Relaxed structures from a DFT study of N on Si's site near the interface of pseudomorphic Si0.75Ge0.25 on Si(001)

They can include metastable forms and reference structures, such as a clean host or a free molecule. Learned potentials proposed many of the starting structures, and made any amorphous part.

A periodic cell (Ge30NSi209, net moment 1 μB), relaxed in HSE06:
240
Lattice="12.174 0 0 0 12.174 0 0 0 32.9198" pbc="T T T"
Si 7.916 0.596 0.682
Si 11.566 1.851 0.686
Si 3.039 3.029 0.705
Si 6.68 4.285 0.684
Ge 10.344 5.471 0.709
Si 1.83 6.681 0.703
Si 5.47 7.925 0.701
Ge 9.119 9.131 0.709
Ge 0.63 10.304 0.685
Si 4.271 11.563 0.711
Ge 0.013 0.024 2.087
Si 3.659 1.215 2.079
Ge 7.31 2.443 2.081
Si 10.969 3.63 2.103
Si 2.405 4.848 2.057
Si 6.107 6.11 2.052
Si 9.752 7.308 2.119
Si 1.231 8.477 2.107
Si 4.857 9.739 2.086
Si 8.47 10.979 2.087
Ge 4.247 5.503 3.437
Si 7.91 6.717 3.439
Si 1.862 0.617 3.47
Si 5.467 1.801 3.464
Si 9.163 3.034 3.48
Si 0.6 4.282 3.46
Si 11.58 7.9 3.479
Si 3.038 9.143 3.467
Si 6.667 10.36 3.464
Ge 10.302 11.575 3.501
Si 6.085 0.011 4.847
Si 3.608 7.327 4.844
Si 7.295 8.526 4.794
Si 10.972 9.716 4.835
Si 2.465 10.983 4.83
Si 9.715 1.253 4.904
Ge 1.202 2.443 4.876
Ge 4.865 3.633 4.882
Ge 8.53 4.886 4.859
Si 0.001 6.085 4.861
Si 7.88 0.656 6.236
Si 1.817 6.697 6.23
Ge 5.477 7.897 6.21
Ge 9.132 9.095 6.216
Ge 0.616 10.385 6.233
Si 4.256 11.632 6.21
Si 11.524 1.843 6.287
Si 3.022 3.065 6.293
Si 6.702 4.265 6.273
Si 10.378 5.479 6.261
Si 3.647 1.244 7.631
Si 7.294 2.456 7.636
Si 2.422 4.896 7.632
Si 6.075 6.067 7.636
Si 9.715 7.26 7.634
Si 1.203 8.514 7.592
Ge 4.879 9.801 7.609
Ge 8.539 10.996 7.633
Si 12.169 0.048 7.66
Si 10.945 3.671 7.658
Si 1.827 0.657 9.009
Si 5.462 1.88 8.995
Si 9.108 3.059 9.021
Si 0.606 4.292 9.013
Si 4.253 5.468 8.998
Si 7.895 6.664 8.993
Ge 11.548 7.937 9.016
Ge 2.999 9.165 9.012
Si 6.705 10.372 9.018
Si 10.374 11.608 9.051
Ge 6.102 0.049 10.387
Si 9.729 1.254 10.397
Si 1.249 2.488 10.377
Si 4.855 3.676 10.398
Si 8.461 4.868 10.391
Si 0.018 6.099 10.403
Ge 3.649 7.289 10.424
Ge 7.307 8.518 10.4
Si 10.946 9.786 10.429
Si 2.369 11.009 10.389
Si 7.933 0.663 11.793
Ge 11.59 1.859 11.782
Si 3.036 3.101 11.779
Si 6.651 4.296 11.797
Ge 10.31 5.536 11.757
Si 1.798 6.702 11.815
Si 5.484 7.893 11.82
Si 9.131 9.184 11.799
Si 0.6 10.369 11.786
Ge 4.211 11.599 11.786
Si 3.607 1.282 13.149
Si 7.308 2.482 13.144
Si 1.228 8.553 13.148
Ge 10.971 3.728 13.243
Si 2.438 4.907 13.187
Si 6.042 6.1 13.224
Si 9.689 7.36 13.165
Ge 4.865 9.726 13.215
Si 8.504 11.005 13.15
Si 0.001 12.171 13.167
Si 1.816 0.63 14.508
Ge 5.463 1.855 14.547
Si 7.891 6.722 14.545
Ge 11.547 7.973 14.541
Si 10.328 11.602 14.498
Si 9.082 3.102 14.553
Si 0.668 4.359 14.615
Si 4.193 5.541 14.625
Si 2.999 9.128 14.591
Si 6.727 10.377 14.568
Ge 9.7 1.243 15.917
Ge 1.224 2.456 15.934
Si 4.861 3.708 15.948
Si 8.505 4.91 15.921
Si 7.317 8.539 15.921
Si 10.906 9.821 15.895
Si 2.419 10.999 15.88
Si 6.063 12.161 15.941
Ge 0.064 6.197 16.073
Si 3.561 7.367 16.058
Si 0.542 10.517 17.164
Si 7.866 0.594 17.311
Si 11.54 1.864 17.308
Si 3.07 3.074 17.318
Si 6.701 4.284 17.293
Si 10.325 5.482 17.301
Si 5.491 7.924 17.276
Si 9.144 9.138 17.285
Si 4.222 11.551 17.28
Si 1.801 6.894 17.659
Si 12.131 0.031 18.642
Si 7.296 2.439 18.649
Si 9.911 7.355 18.637
Si 4.711 9.67 18.634
Si 3.642 1.211 18.65
Si 10.957 3.675 18.67
Si 2.468 4.883 18.703
Si 6.149 6.116 18.656
Si 8.456 10.924 18.653
N 1.384 8.073 18.997
Si 11.948 7.879 19.863
Si 2.779 8.88 19.873
Si 1.809 0.566 19.993
Si 5.478 1.798 20.008
Si 9.135 3.023 20.009
Si 0.638 4.221 20.03
Si 4.327 5.453 20.033
Si 8.027 6.72 19.992
Si 6.596 10.288 19.992
Si 10.323 11.524 19.99
Si 11.076 9.671 21.25
Si 7.319 8.501 21.35
Si 2.374 10.826 21.255
Si 9.738 1.181 21.358
Si 1.224 2.382 21.373
Si 4.893 3.615 21.378
Si 8.543 4.861 21.356
Si 0.049 6.064 21.358
Si 3.654 7.265 21.363
Si 6.076 12.132 21.351
Si 9.205 9.086 22.637
Si 4.223 11.475 22.643
Si 7.913 0.568 22.709
Si 11.563 1.793 22.723
Si 3.051 3.007 22.721
Si 6.72 4.237 22.721
Si 10.373 5.468 22.705
Si 1.854 6.645 22.745
Si 5.492 7.888 22.706
Si 0.611 10.325 22.719
Si 3.643 1.145 24.035
Si 8.57 10.908 24.033
Si 7.318 2.399 24.071
Si 10.97 3.634 24.069
Si 2.448 4.823 24.099
Si 6.09 6.06 24.072
Si 9.754 7.286 24.061
Si 1.229 8.492 24.074
Si 4.878 9.709 24.06
Si 0.005 12.148 24.083
Si 1.833 0.582 25.434
Si 5.476 1.776 25.403
Si 9.141 3.019 25.43
Si 0.613 4.232 25.447
Si 4.274 5.446 25.443
Si 7.923 6.677 25.422
Si 11.574 7.891 25.434
Si 3.055 9.106 25.431
Si 6.724 10.315 25.399
Si 10.355 11.539 25.437
Si 9.749 1.197 26.797
Si 1.226 2.408 26.802
Si 4.876 3.606 26.782
Si 8.525 4.847 26.787
Si 0.003 6.066 26.799
Si 3.659 7.28 26.793
Si 7.313 8.5 26.785
Si 10.965 9.716 26.799
Si 2.446 10.932 26.794
Si 6.107 12.14 26.773
Si 6.697 4.231 28.147
Si 5.486 7.892 28.147
Si 4.276 11.545 28.147
Si 7.916 0.591 28.151
Si 11.573 1.806 28.163
Si 3.054 3.024 28.157
Si 10.347 5.456 28.156
Si 1.832 6.68 28.156
Si 9.134 9.114 28.155
Si 0.619 10.33 28.157
Si 3.664 1.2 29.517
Si 7.306 2.414 29.519
Si 10.961 3.636 29.525
Si 2.443 4.855 29.515
Si 6.082 6.062 29.508
Si 9.735 7.284 29.513
Si 1.226 8.508 29.52
Si 4.88 9.718 29.509
Si 8.526 10.944 29.518
Si 0.012 12.156 29.52
Si 1.837 0.597 30.882
Si 5.479 1.816 30.891
Si 9.128 3.027 30.882
Si 0.62 4.253 30.88
Si 4.26 5.47 30.887
Si 7.902 6.682 30.87
Si 11.565 7.896 30.867
Si 3.059 9.115 30.878
Si 6.695 10.339 30.877
Si 10.354 11.561 30.876
Si 1.225 2.427 32.245
Si 8.496 4.856 32.228
Si 0.022 6.088 32.237
Si 7.275 8.505 32.232
Si 10.954 9.725 32.212
Si 2.479 10.951 32.233
Si 9.746 1.208 32.252
Si 4.859 3.645 32.255
Si 3.653 7.295 32.259
Si 6.09 12.162 32.251

A periodic cell (Ge30NSi209, charge -1), relaxed in HSE06:
240
Lattice="12.174 0 0 0 12.174 0 0 0 32.9198" pbc="T T T"
Si 7.916 0.598 0.68
Si 11.566 1.853 0.684
Si 3.039 3.03 0.704
Si 6.68 4.287 0.682
Ge 10.343 5.473 0.708
Si 1.83 6.683 0.701
Si 5.469 7.926 0.7
Ge 9.119 9.133 0.708
Ge 0.63 10.306 0.684
Si 4.271 11.565 0.71
Ge 0.012 0.026 2.087
Si 3.659 1.217 2.079
Ge 7.309 2.445 2.081
Si 10.968 3.632 2.102
Si 2.404 4.851 2.057
Si 6.106 6.112 2.051
Si 9.751 7.311 2.119
Si 1.231 8.479 2.107
Si 4.856 9.741 2.086
Si 8.469 10.981 2.086
Ge 4.245 5.506 3.438
Si 7.908 6.721 3.439
Si 1.861 0.621 3.471
Si 5.466 1.805 3.464
Si 9.161 3.038 3.48
Si 0.598 4.286 3.46
Si 11.578 7.904 3.479
Si 3.037 9.146 3.467
Si 6.666 10.364 3.464
Ge 10.301 11.578 3.502
Si 6.084 0.016 4.848
Si 3.607 7.332 4.845
Si 7.294 8.531 4.795
Si 10.97 9.72 4.837
Si 2.464 10.987 4.831
Si 9.713 1.257 4.906
Ge 1.2 2.448 4.878
Ge 4.863 3.637 4.884
Ge 8.528 4.89 4.86
Si -0.001 6.089 4.862
Si 7.878 0.662 6.239
Si 1.815 6.703 6.232
Ge 5.475 7.904 6.212
Ge 9.13 9.101 6.219
Ge 0.614 10.391 6.236
Si 4.254 11.638 6.213
Si 11.522 1.848 6.289
Si 3.019 3.071 6.294
Si 6.7 4.271 6.275
Si 10.376 5.485 6.264
Si 3.643 1.25 7.633
Si 7.291 2.463 7.64
Si 2.419 4.903 7.635
Si 6.074 6.074 7.638
Si 9.713 7.267 7.638
Si 1.201 8.519 7.596
Ge 4.876 9.807 7.613
Ge 8.536 11.002 7.639
Si 12.167 0.054 7.664
Si 10.943 3.678 7.661
Si 1.824 0.663 9.014
Si 5.457 1.887 8.997
Si 9.105 3.068 9.025
Si 0.603 4.3 9.017
Si 4.251 5.477 9.001
Si 7.891 6.673 8.998
Ge 11.545 7.945 9.022
Ge 2.996 9.172 9.018
Si 6.701 10.379 9.024
Si 10.372 11.615 9.056
Ge 6.095 0.057 10.391
Si 9.727 1.262 10.401
Si 1.246 2.496 10.381
Si 4.852 3.686 10.4
Si 8.46 4.878 10.398
Si 0.016 6.107 10.409
Ge 3.645 7.296 10.431
Ge 7.302 8.526 10.408
Si 10.944 9.793 10.437
Si 2.365 11.016 10.396
Si 7.927 0.671 11.794
Ge 11.588 1.866 11.787
Si 3.035 3.11 11.782
Si 6.647 4.304 11.802
Ge 10.308 5.549 11.767
Si 1.793 6.714 11.824
Si 5.477 7.905 11.831
Si 9.127 9.194 11.806
Si 0.597 10.376 11.796
Ge 4.206 11.607 11.794
Si 7.304 2.489 13.147
Si 12.17 0.008 13.174
Si 3.596 1.291 13.155
Ge 10.971 3.736 13.249
Si 2.434 4.915 13.191
Si 6.038 6.108 13.23
Si 9.694 7.375 13.178
Si 1.223 8.56 13.165
Ge 4.849 9.734 13.23
Si 8.502 11.017 13.154
Si 1.817 0.625 14.517
Ge 5.459 1.858 14.549
Si 7.89 6.733 14.547
Si 10.325 11.599 14.502
Si 9.078 3.108 14.556
Si 0.666 4.372 14.624
Si 4.188 5.551 14.633
Ge 11.536 8.012 14.568
Si 2.982 9.159 14.617
Si 6.723 10.384 14.568
Ge 9.701 1.248 15.914
Ge 1.216 2.458 15.93
Si 4.856 3.711 15.949
Si 8.506 4.92 15.922
Si 7.324 8.551 15.925
Si 10.967 9.882 15.934
Si 2.33 11.001 15.922
Si 6.049 12.161 15.947
Ge 0.068 6.218 16.078
Si 3.553 7.378 16.064
Si 7.864 0.592 17.306
Si 11.539 1.862 17.316
Si 3.07 3.053 17.318
Si 6.701 4.285 17.291
Si 10.327 5.494 17.302
Si 5.493 7.927 17.274
Si 9.169 9.157 17.264
Si 0.604 10.296 17.326
Si 4.192 11.535 17.261
Si 1.812 6.872 17.675
Si 3.638 1.189 18.647
Si 7.296 2.437 18.644
Si 9.922 7.374 18.63
Si 4.7 9.668 18.63
Si 8.463 10.923 18.649
Si 12.143 12.161 18.562
Si 10.957 3.681 18.661
Si 2.474 4.861 18.698
Si 6.152 6.117 18.654
N 1.443 7.916 19.113
Si 11.961 7.864 19.867
Si 2.79 8.854 19.886
Si 1.782 0.551 19.964
Si 5.475 1.791 19.999
Si 9.138 3.023 20.002
Si 0.638 4.217 20.027
Si 4.329 5.448 20.03
Si 8.037 6.724 19.982
Si 6.594 10.286 19.979
Si 10.348 11.532 19.961
Si 11.084 9.671 21.228
Si 2.371 10.818 21.234
Si 9.744 1.174 21.341
Si 8.546 4.861 21.349
Si 7.322 8.501 21.342
Si 6.077 12.127 21.343
Si 1.223 2.368 21.356
Si 4.895 3.608 21.372
Si 0.045 6.055 21.361
Si 3.67 7.255 21.372
Si 9.214 9.086 22.621
Si 4.218 11.47 22.628
Si 7.918 0.564 22.696
Si 11.564 1.788 22.712
Si 3.048 3 22.709
Si 6.723 4.232 22.714
Si 10.374 5.456 22.706
Si 1.856 6.638 22.739
Si 5.505 7.879 22.709
Si 0.614 10.32 22.707
Si 3.645 1.14 24.024
Si 8.574 10.904 24.022
Si 7.322 2.394 24.062
Si 10.97 3.623 24.067
Si 2.449 4.816 24.093
Si 6.098 6.052 24.073
Si 9.756 7.284 24.05
Si 1.232 8.487 24.064
Si 4.879 9.706 24.05
Si 0.006 12.142 24.072
Si 1.834 0.578 25.425
Si 5.477 1.773 25.394
Si 9.142 3.012 25.428
Si 0.614 4.227 25.441
Si 4.276 5.441 25.437
Si 7.93 6.673 25.419
Si 11.576 7.888 25.426
Si 3.057 9.103 25.423
Si 6.726 10.313 25.39
Si 10.358 11.535 25.429
Si 9.75 1.19 26.793
Si 1.228 2.403 26.796
Si 4.879 3.602 26.776
Si 8.53 4.843 26.784
Si 0.004 6.062 26.793
Si 3.66 7.277 26.786
Si 7.314 8.498 26.778
Si 10.967 9.713 26.792
Si 2.447 10.93 26.786
Si 6.109 12.138 26.766
Si 7.916 0.588 28.147
Si 6.699 4.229 28.142
Si 5.487 7.891 28.141
Si 9.134 9.113 28.15
Si 4.277 11.543 28.14
Si 11.575 1.803 28.158
Si 3.055 3.021 28.151
Si 10.35 5.453 28.153
Si 1.833 6.678 28.15
Si 0.62 10.328 28.15
Si 3.666 1.198 29.513
Si 7.307 2.412 29.515
Si 10.963 3.633 29.522
Si 2.444 4.853 29.511
Si 6.083 6.061 29.503
Si 9.736 7.283 29.509
Si 1.227 8.506 29.515
Si 4.881 9.717 29.504
Si 8.526 10.942 29.514
Si 0.013 12.154 29.516
Si 1.837 0.596 30.879
Si 5.48 1.816 30.888
Si 9.129 3.026 30.879
Si 0.621 4.252 30.877
Si 4.26 5.469 30.883
Si 7.902 6.682 30.866
Si 11.565 7.896 30.863
Si 3.059 9.115 30.875
Si 6.695 10.338 30.874
Si 10.355 11.561 30.873
Si 9.746 1.208 32.249
Si 1.226 2.427 32.243
Si 8.496 4.857 32.226
Si 0.022 6.088 32.234
Si 7.275 8.505 32.229
Si 10.954 9.725 32.21
Si 2.479 10.951 32.23
Si 6.09 12.162 32.249
Si 4.859 3.646 32.253
Si 3.653 7.296 32.256

A periodic cell (Ge30NSi209, net moment 1 μB), relaxed in HSE06:
240
Lattice="12.174 0 0 0 12.174 0 0 0 32.9198" pbc="T T T"
Si 7.914 0.599 0.68
Si 11.564 1.855 0.684
Si 3.037 3.032 0.703
Si 6.679 4.288 0.682
Ge 10.343 5.474 0.709
Si 1.83 6.684 0.702
Si 5.469 7.928 0.7
Ge 9.119 9.134 0.708
Ge 0.63 10.307 0.684
Si 4.27 11.566 0.709
Ge 0.012 0.026 2.086
Si 3.659 1.216 2.078
Ge 7.31 2.444 2.081
Si 10.97 3.631 2.105
Si 2.406 4.849 2.058
Si 6.108 6.111 2.052
Si 9.752 7.309 2.12
Si 1.231 8.478 2.107
Si 4.856 9.739 2.086
Si 8.469 10.979 2.087
Ge 4.25 5.497 3.44
Si 7.912 6.712 3.441
Si 1.865 0.612 3.47
Si 5.469 1.797 3.465
Si 9.164 3.029 3.481
Si 0.604 4.275 3.463
Si 11.582 7.893 3.481
Si 3.04 9.137 3.469
Si 6.668 10.354 3.466
Ge 10.304 11.57 3.501
Si 6.088 0.005 4.848
Si 3.611 7.319 4.848
Si 7.295 8.517 4.798
Si 10.974 9.709 4.836
Si 2.468 10.977 4.831
Si 9.719 1.246 4.905
Ge 1.21 2.435 4.881
Ge 4.87 3.626 4.887
Ge 8.534 4.879 4.863
Si 0.005 6.076 4.865
Si 7.885 0.644 6.239
Si 1.823 6.681 6.237
Ge 5.48 7.881 6.22
Ge 9.135 9.082 6.217
Ge 0.62 10.372 6.235
Si 4.261 11.619 6.214
Si 11.531 1.829 6.288
Si 3.032 3.048 6.302
Si 6.709 4.252 6.28
Si 10.385 5.464 6.267
Si 3.66 1.226 7.643
Si 7.304 2.441 7.644
Si 2.428 4.876 7.642
Si 6.077 6.048 7.647
Si 9.721 7.247 7.636
Si 1.209 8.499 7.595
Ge 4.883 9.788 7.615
Ge 8.544 10.982 7.636
Si 0.001 0.033 7.663
Si 10.955 3.653 7.663
Si 1.834 0.635 9.014
Si 5.481 1.854 9.012
Si 9.122 3.034 9.028
Si 0.614 4.266 9.025
Si 4.258 5.435 9.016
Si 7.903 6.647 8.996
Ge 11.555 7.918 9.021
Ge 3.005 9.144 9.018
Si 6.712 10.357 9.024
Si 10.382 11.586 9.053
Ge 6.13 0.026 10.413
Si 9.742 1.224 10.409
Si 1.255 2.456 10.392
Si 4.858 3.637 10.422
Si 8.473 4.846 10.388
Si 0.025 6.078 10.407
Ge 3.656 7.266 10.43
Ge 7.316 8.503 10.401
Si 10.957 9.766 10.435
Si 2.377 10.988 10.395
Si 7.97 0.624 11.833
Ge 11.601 1.814 11.8
Si 3.037 3.043 11.811
Si 6.671 4.264 11.795
Ge 10.318 5.511 11.759
Si 1.806 6.674 11.82
Si 5.496 7.871 11.82
Si 9.14 9.165 11.803
Si 0.611 10.344 11.795
Ge 4.221 11.58 11.788
Si 3.596 1.216 13.203
Si 7.323 2.457 13.155
Ge 10.971 3.693 13.235
Si 2.444 4.871 13.187
Si 6.064 6.072 13.21
Si 9.691 7.339 13.161
Si 1.24 8.526 13.154
Ge 4.883 9.713 13.206
Si 8.562 10.963 13.206
Si 0.017 12.13 13.201
Si 7.9 6.701 14.546
Ge 11.547 7.942 14.534
Si 1.811 0.533 14.594
Ge 5.47 1.84 14.552
Si 9.097 3.07 14.566
Si 0.668 4.301 14.601
Si 4.217 5.511 14.599
Si 3.023 9.112 14.58
Si 6.737 10.362 14.57
Si 10.401 11.525 14.59
Ge 9.724 1.208 15.932
Ge 1.231 2.418 15.946
Si 4.864 3.698 15.946
Si 8.515 4.889 15.924
Si 7.314 8.524 15.914
Si 6.08 12.155 15.938
Ge 0.054 6.145 16.028
Si 3.592 7.341 16.004
Si 11.011 9.727 16.019
Si 2.398 10.876 15.998
Si 7.876 0.587 17.316
Si 11.578 1.76 17.332
Si 3.054 3.123 17.319
Si 6.699 4.285 17.291
Si 10.338 5.445 17.305
Si 5.48 7.936 17.271
Si 9.134 9.113 17.285
Si 4.238 11.575 17.28
Si 1.781 6.969 17.52
Si 0.689 10.098 17.483
Si 3.636 1.248 18.645
Si 7.296 2.442 18.645
Si 6.124 6.123 18.644
Si 9.853 7.324 18.636
Si 4.755 9.716 18.63
Si 10.971 3.618 18.664
Si 2.428 4.981 18.674
N 1.229 8.525 18.655
Si 8.477 10.921 18.654
Si 0.015 12.063 18.665
Si 11.831 7.998 19.807
Si 2.784 9.041 19.806
Si 1.812 0.607 20.002
Si 5.471 1.827 20.003
Si 9.129 3.037 20.006
Si 0.625 4.268 20.008
Si 4.292 5.494 20.01
Si 7.984 6.724 19.994
Si 6.618 10.319 19.996
Si 10.322 11.547 20.003
Si 8.533 4.879 21.349
Si 0.046 6.155 21.28
Si 3.587 7.337 21.282
Si 7.301 8.52 21.348
Si 11.021 9.704 21.279
Si 2.388 10.891 21.274
Si 6.073 12.163 21.349
Si 9.731 1.208 21.358
Si 1.216 2.435 21.36
Si 4.874 3.655 21.36
Si 7.905 0.597 22.709
Si 11.56 1.83 22.711
Si 3.044 3.04 22.713
Si 6.703 4.265 22.709
Si 10.377 5.525 22.66
Si 1.832 6.693 22.707
Si 5.438 7.929 22.662
Si 9.168 9.112 22.66
Si 0.601 10.353 22.703
Si 4.229 11.517 22.659
Si 3.639 1.186 24.038
Si 10.966 3.683 24.04
Si 6.059 6.099 24.04
Si 8.547 10.941 24.042
Si 12.171 0.004 24.069
Si 7.305 2.431 24.064
Si 2.433 4.866 24.07
Si 9.741 7.308 24.056
Si 1.216 8.524 24.061
Si 4.866 9.734 24.056
Si 1.825 0.607 25.426
Si 5.469 1.807 25.406
Si 9.137 3.057 25.409
Si 0.605 4.266 25.428
Si 4.258 5.476 25.425
Si 7.9 6.701 25.403
Si 11.564 7.916 25.425
Si 3.042 9.13 25.424
Si 6.708 10.338 25.403
Si 10.348 11.566 25.428
Si 9.742 1.229 26.78
Si 1.216 2.437 26.787
Si 4.864 3.638 26.773
Si 8.509 4.873 26.773
Si 12.169 6.09 26.791
Si 3.649 7.303 26.785
Si 7.305 8.519 26.779
Si 10.958 9.741 26.791
Si 2.436 10.956 26.787
Si 6.093 12.164 26.773
Si 7.912 0.612 28.14
Si 3.044 3.044 28.148
Si 6.688 4.252 28.14
Si 10.336 5.477 28.143
Si 5.479 7.909 28.141
Si 9.128 9.132 28.148
Si 4.266 11.563 28.145
Si 11.566 1.83 28.151
Si 1.825 6.698 28.151
Si 0.612 10.349 28.151
Si 0.005 0.002 29.512
Si 3.655 1.218 29.512
Si 7.298 2.43 29.511
Si 10.952 3.655 29.516
Si 2.436 4.872 29.511
Si 6.076 6.079 29.504
Si 9.73 7.301 29.508
Si 1.221 8.524 29.515
Si 4.874 9.734 29.504
Si 8.521 10.963 29.509
Si 1.83 0.609 30.878
Si 5.474 1.827 30.886
Si 9.122 3.038 30.876
Si 0.613 4.265 30.875
Si 4.255 5.48 30.883
Si 7.899 6.694 30.866
Si 11.562 7.907 30.863
Si 3.055 9.125 30.875
Si 6.692 10.351 30.871
Si 10.351 11.573 30.87
Si 9.742 1.218 32.248
Si 1.22 2.438 32.242
Si 8.493 4.865 32.226
Si 0.019 6.097 32.235
Si 7.273 8.515 32.228
Si 10.952 9.735 32.209
Si 2.475 10.961 32.229
Si 6.086 12.171 32.247
Si 4.856 3.654 32.252
Si 3.65 7.304 32.257
